First-principles data

Within PBEsol, CrNb₂CN₂ in Immm (+3.6% (001) biaxial strain) is found to have a d_max from N to its first coordination shell of 2.270 angstrom and a perpendicular strain ε⊥ along the (001) normal of -2.616 %.